Calculated properties

We ran BEEF-vdW on rescaled rev-vdW-DF2 geometries on the CsCl-type RuSi(110) slab with one H-for-Ru substitution 0.2 Å below its Ru/Si-terminated surface (H at the vacancy edge, cost of creating the vacancy included) (remark: the same calculation in rev-vdW-DF2 missed its lab check on pure metals) and found that its E_f(H_Ru) with μ_H = ½ E(H2, g) and μ_Ru from bulk Ru is 1.48 eV and its energy of segregation from the corresponding site 4.2 Å deep to this site (negative if favorable) is -1.64 eV.
We ran harmonic transition-state theory on r2SCAN+rVV10//rev-vdW-DF2 on the reaction Ni(CH2CHCH2)2* → Ni(CH2CHCH2)* + CH2CHCH2* on Ni/Si-terminated NiSi(111) precovered with 7.8 Ni per nm² (1.16 nm² cell) (remark: the same calculation in rev-vdW-DF2 missed its lab check on clean surfaces' barriers; an adsorbed state may be short-lived; the barrier may be far too high, as the path may not begin at the reactant's lowest pose; may be too fast, as any rise to the separated fragments isn't counted) and found that its log10 of the forward rate coefficient in s⁻¹ at 200 °C is 7.7, its log10 of the forward rate coefficient in s⁻¹ at 300 °C is 8.6 and its log10 of the forward rate coefficient in s⁻¹ at 400 °C is 9.2.
We ran transition-state theory with Eckart tunneling on PW6B95-D3(BJ)//ωB97X-D3(BJ) on the gas-phase reaction AlH(CH3)Cl + H2 → AlH2Cl + CH4 (remark: the same calculation in ωB97M-V missed its lab check on rates) and found that its log₁₀ of the second-order rate constant (cm³ molecule⁻¹ s⁻¹) in the infinite-pressure limit at 100 °C is -28.8, its log₁₀ of the second-order rate constant (cm³ molecule⁻¹ s⁻¹) in the infinite-pressure limit at 200 °C is -25.5, its log₁₀ of the second-order rate constant (cm³ molecule⁻¹ s⁻¹) in the infinite-pressure limit at 300 °C is -23.2 and its log₁₀ of the second-order rate constant (cm³ molecule⁻¹ s⁻¹) in the infinite-pressure limit at 400 °C is -21.6.
We ran PBEsol on r2SCAN+rVV10 geometries on a free-standing (001) film of 6 cation layers cut from monoclinic (P21/c) Hf0.5Zr0.5O2 (Hf and Zr in alternate planes, 2×1 cell, bare, doped with 1 La for Hf and 1 F for O per 53 Å² cell, dopants in the outermost cation layer at the face with the lower vacuum level before doping) (remark: the same calculation in r2SCAN+rVV10 missed its lab check) and found that its relative energy of La at this site vs. the film center (negative if more stable here) is -2.171 eV per La.
We ran r2SCAN on r2SCAN+rVV10 geometries on a surface Hf atom (bonded to 4 O and 2 H; 0.9 Å below the adsorbate-free surface's top heavy atom) beside reacted SiH3(NiPr2) (split into C6H16NSi (on Hf and O) and H (on Hf)) on clean m-HfO2(001) (surface concentration Γ = 0.95 nm⁻²) (remark: the surface is metastable, as it has a lower form; other products may be lower) and found that its ground-state Bader charge of Hf is 2.46 e and its net Bader charge of the core-ionized hafnium atom, core-hole charge included is 2.54 e.
We ran r2SCAN on an O atom (bonded to 3 Ga; 2.86 Å from the defect) at interstitial H (charge -1; as a hydroxyl; nearest metals Ga at 2.4 Å, Ga at 2.6 Å, Ga at 2.7 Å, Ga at 2.7 Å and Ga at 2.8 Å) in In-Ga-O in the amorphous phase (In:Ga at. ratio 1:5) (remark: not checked against measurements; a learned potential made the glass; metals trap two of the electrons, and in HSE06 such forms are almost never as stable as charge +1; without the cell's charged background, about 0.2 eV higher per unit of positive charge; with the core hole its sign may differ) and found that its initial-state O 1s core-level binding energy shift relative to the O average in the defect-free film is 0.32 eV and its O 1s binding energy shift without final-state effects, relative to the same atom in the absence of the defect is -0.14 eV.
We ran r2SCAN+rVV10//rev-vdW-DF2 on H2* dissociation to 2 H* on CoAl(110) (Al/Co termination, 7.7 Cl/nm² precoverage) (surface cell area 0.91 nm²) (remark: the same calculation in rev-vdW-DF2 missed its lab check on clean surfaces' barriers; it may split as it lands; the program warned about an electronic state; the slab's lower magnetic state isn't used) and found that its activation energy (Ea) relative to the adsorbed reactant state is 1.12 eV.
When the aqueous cleavage of the Si-N bond of Si(NH2)(OH)2-NH2 (a cluster model of silicon nitride) by two HF (3 further explicit waters, etchant at 1 mol/L, its parts already together, associative path) is calculated with ωB97M-V/SMD//B3LYP-D4 (remark: this method missed its lab check), the free energy of adduct intermediate IM3 with respect to the isolated reactants at 25 °C is -117.4 kJ/mol, the fourth transition-state free energy with respect to infinitely separated reactants (silicon–nitrogen bond cleavage, 25 °C) is -77.5 kJ/mol and the relative free energy of the product complex (PC) at 25 °C, with the sum of the isolated reactants set to zero is -123.6 kJ/mol.
We ran r2SCAN with HSE06 band edges on a Gd-for-Te substitution in alpha-tellurium dioxide (remark: a further charge may be stable; this method missed its lab check) and found that its most positive stable charge state is 2 e and its q_min (lowest stable charge state) is -1 e.
We ran HSE06 on a C interstitial in monoclinic zirconium oxide [No. 14] (total magnetic moment 1 μB for q = +3 and 0 μB for q = +2, metastable configuration at q = +3) (remark: one charge is never the lowest (negative U)) and found that its generalised configuration coordinate offset ΔQ between the +3 and +2 charge states is 2.23 amu^½ Å and its largest atom displacement on changing charge state, +3/+2 is 0.18 Å.
We ran r2SCAN+rVV10 on the band of the antisymmetric N-H stretch of weakly hydrogen-bonded NH2 bonded to Si (7 modes per cell) at the reacting site before the step N-H* + HfI4 → N-HfI3* + HI on β-Si3N4(0001) with 6.0 NH2 and 6.0 NH per nm² (1.5 nm² cell) and found that its average length of the stretching bonds is 1.011 Å, its longitudinal Cartesian force constant between the bonded atoms is 41.8 eV/Å² and its H···N H-bond distance is 2.24 Å.
When the gas-phase reaction MnCp(CO)2(NCMe) → MnCp(CO)(NCMe) + CO (NCMe: acetonitrile) is calculated with a collision-limit estimate on CCSD(T)//PBE0-D3(BJ) (remark: not checked against measurements), the upper bound on log10(k∞/s⁻¹) at 200 °C is -1.0 and the upper bound on log10(k∞/s⁻¹) at 300 °C is 2.6.
We ran optB88-vdW//rev-vdW-DF2 on Cu(cyclo[CH2CH2CHCHCH2CHCHCH]) adsorbed on Al/Cu-terminated η2-CuAl(001) (axes b < c < a) (remark: the same calculation in rev-vdW-DF2 missed its lab check) and found that its formation energy with Cu(s), CH4(g) and H2(g) as reference states is 7.73 eV.
When an additional F atom in a-W36Si14N50 (in one cell, at the highest saddle of the easiest endless path, with nearby atoms W 2.11, N 2.20, N 2.25, W 2.29, N 2.30, W 2.48 Å away, without zero-point energy) is calculated with r2SCAN (remark: not checked against measurements; the glass itself settled at a site, which makes this unsure; a most stable site has a host atom moved to another place, and a lower one may have been missed; an unconverged hop may be higher; for H in metallic glasses such barriers are mostly above the measured ones; a learned potential made the glass), the activation energy for diffusion is 3.83 eV.
We ran DD-r2SCAN + one-dimensional multiphonon theory with HSE06 coupling on a complex of a F interstitial and C on the Si site in 4H-silicon carbide (hexagonal Si site, spin moment 0 μB in charge state +1 and 1 μB in charge state 0) (remark: one charge is never the lowest (negative U); other routes probably dominate; such values missed their lab check badly, and real capture can be far faster) and found that its direct multiphonon hole capture cross-section at 300 K, charge state 0 is 5.3e-20 cm².
When an O atom (neighbours Zn at 1.97 Å (which has 4 O), Zn at 1.97 Å (5 O), Zn at 1.98 Å (4 O), Zn at 2.05 Å (5 O); 2.53 Å from the defect) at interstitial H (charge -1; as H on metal; nearest metals Zn at 1.6 Å, Zn at 1.7 Å, Zn at 2.7 Å, Zn at 2.9 Å and Zn at 3.0 Å) in Ga-Zn-O in the amorphous phase (Ga:Zn at. ratio 1:5) is calculated with r2SCAN ΔSCF (remark: not checked against measurements; a learned potential made the glass; usually not the lowest form at this charge; includes a lasting rearrangement of the glass; without the cell's charged background, about 0.2 eV higher per unit of positive charge), the XPS chemical shift ΔEb of the O 1s level relative to its mean in the defect-free film is -0.97 eV.
When a surface Pt atom (bonded to 9 Pt, and to Ru of the adsorbate; 1.2 Å below the adsorbate-free surface's top heavy atom; one of 2 alike) beside the adsorbed product of the step RuCp2 → Ru(C5H5)* + C5H5* on Pt(111), with a quarter layer of O in fcc hollows (2×2) (coverage 0.94 per nm²) is calculated with r2SCAN+rVV10 (remark: the program warned about the relaxation's electronic state; the product may have lower forms), the minimum bond distance r_min(Pt–Pt) is 2.73 Å, the d_max(Pt–Pt) is 2.91 Å and the Pt(surface)-Ru(adsorbate) bond distance is 2.66 Å.
We ran RPBE on rescaled r2SCAN geometries on the W_Mo + N_i defect complex in molybdenum [No. 229] (108-site supercell, pair separation 3.93 Å, 1 common host neighbor, N coordinated by 6 Mo) (remark: not checked against measurements) and found that its E_bind (> 0 attractive, < 0 repulsive) is -0.027 eV.
We ran r2SCAN+rVV10 on a single In adatom at an A step (with a square microfacet) of Pd(111) (remark: this method missed its lab check on metal adatoms; the slab's magnetism may be an artefact) and found that its adatom adsorption energy at the lower step edge, referenced to the isolated atom (negative if bound) is -4.769 eV.
We ran r2SCAN on bulk AlSb (F-43m) in which O substitutes for 6.25% of the Sb (N_O = 1.1×10²¹ cm⁻³) (neutral-dopant supercell, cell held at the pristine r2SCAN+rVV10 lattice, point symmetry 3m at the site, spin-orbit coupling omitted) (remark: not checked against measurements; a negative gap means that bands overlap) and found that its computed HOMO–LUMO gap of the doped supercell over the sampled k-points is -0.005 eV.
We ran HSE06 on r2SCAN geometries on an O atom (bonded to 4 In at 2.15 to 2.39 Å) in In-Ga-Zn oxide (amorphous, 5:1:3 metal atomic ratio) (pristine, quenched model 5) (remark: such values missed their lab check; a learned potential made the glass) and found that its ¹⁷O C_Q is 3.02 MHz.
When the gas-phase dissociative ionization e⁻ + SbH2(OtBu) → SbH(OtBu) + H⁺ + 2 e⁻ is calculated with PBE0-D3(BJ)//ωB97X-D3(BJ) (remark: not checked against measurements), the 0 K thermochemical threshold energy is 16.24 eV.
When interstitial Ti in wurtzite BeO [P63mc] (with the pure elements as reservoirs) is calculated with HSE06 (remark: a lower state may be missing; a hybrid suits this metal reservoir poorly; not checked against measurements), the formation energy (charge +4, Fermi level at VBM) is -7.26 eV, the formation energy (charge -3, Fermi level at VBM) is 34.18 eV and the formation energy (charge -4, Fermi level at VBM) is 43.14 eV.
We ran rev-vdW-DF2 on the band of the bend of OH bonded to Si (mixed with the Si-O stretch of OH bonded to Si; motion of the slab's own bonds; 5 modes per cell) at the reacting site after the step Hf-O-H* + ZrCl4 → Hf-O-ZrCl3* + HCl (earlier: HfCl4 binds at O-H and loses Cl as HCl, then H2O replaces the grafted group's Cl with OH, releasing HCl (three times)) on α-cristobalite SiO2(101) surface with 4.9 single silanol groups per nm² (cell area 1.6 nm²) (remark: such values missed their lab check in r2SCAN+rVV10; the product may have lower forms) and found that its intensity-weighted band centre (harmonic) is 887 cm^-1.